First-principles data

HSE06 predicts that Be₄ZrN₄ (space group P2/c, No. 13) has a theoretical E_g^dir of 3.41 eV.
HSE06 predicts that CaSc2S4 (space group Pnma) has a theoretical E_g^dir of 2.26 eV.
HSE06 predicts that KCuGeS₃ (space group P222₁, No. 17) has a theoretical E_g^dir of 2.21 eV and a theoretical fundamental gap including spin–orbit effects of 2.19 eV.
r2SCAN+rVV10 gives MgZrS₃ (space group R3̄, No. 148) a theoretical E_g^dir of 2.21 eV.
HSE06 gives InAlP₂ (space group P4̄m2, No. 115) a theoretical E_g^dir of 2.47 eV. As measured, Al0.5In0.5P (alloy, F-43m) has a smallest direct gap of 2.61 eV (film, 6e+17 carriers per cm³, p-type cladding layer in laser structure, photoreflectance).
r2SCAN+rVV10 gives PoTe2 (space group Pnnm) a theoretical E_g^dir of 1.14 eV.
r2SCAN+U gives TiVO4 (space group C2/m) a theoretical E_g^dir of 0.71 eV.
HSE06 gives Be2SiS2Cl4 (space group Ibam) a theoretical E_g^dir of 4.99 eV.
r2SCANh predicts that indium monoarsenide has a theoretical E_g^dir of 0.53 eV, a density ρ of 5.58 g/cm^3 and a decomposition energy (negative if stable) of -340 meV per atom. When it is measured, the band gap is 0.36 eV (cubic, 300 K) and the density is 5.67 g/cm³ (cubic, 298 K).
HSE06 gives NaBa₂CoN₃ (space group P2₁/m, No. 11) a theoretical E_g^dir of 0.48 eV.
HSE06 gives Ca3BN3 (space group P4/mmm) a theoretical E_g^dir of 1.34 eV.
HSE06 gives TlSr₂MoReTcO₁₂ (space group P2/c, No. 13) a theoretical E_g^dir of 1.81 eV.